DFT results

We ran PBEsol on Nb2Sc5O12 (C2/m, No. 12) (constrained to the La5Nb2O12 lattice) (remark: doubtful: a missing or small moment may come from starting with too little spin, or none) and found that its D(E) averaged from about 0.4 eV below to about 0.4 eV above E_F is 0.122 states/eV per atom.

We ran SevenNet-0 (machine-learned potential) on HfTiRu2 (Fm-3m) (+1.2% biaxial strain in the (001) plane) and found that its total energy per atom referenced to zero strain is 2.665 meV atom⁻¹ and its mean biaxial stress (tension positive) is 2.241 GPa.

When BaAuZnGe2 (I4mm) is calculated with MACE-MPA-0 (machine-learned potential), the average volume per atom is 23.2 Å³ per atom.

We ran r2SCAN on ZnKSO4F (C2/c, No. 15) and found that its average electron effective mass is 0.53 mₑ.

We ran HSE06 on ZrTa2Rh9 (P-3m1) (+2% uniaxial strain along [11-20], other dimensions held) and found that its computed bandgap is 0.00 eV.

When Ga2CrS4 (P-3m1, No. 164) ((0001) in-plane biaxial strain of -1.5%) is calculated with r2SCAN+rVV10, the lowest ω_opt(Γ) (< 0 if imaginary) is -180.7 cm-1.

When ordered NaCaAs0.25P0.75 (P-43m, No. 215) is calculated with optB86b-vdW, the energy of mixing ΔE_mix (reference states: NaCaP and NaCaAs, both in space group F-43m) is 1.664 meV atom⁻¹.

When HfPt2Se5Te (P3m1) is calculated with rev-vdW-DF2 (remark: doubtful: it includes the strain energy of another functional's geometry), the ΔE_f is -0.66 eV/atom.